compound, method, distance from Zn to Te (the 4 nearest Te) [Å], stretching force constant between Zn and Te (the 4 nearest Te) [eV/Å²]
TeZn, DFT-PBEsol, 2.63, 3.7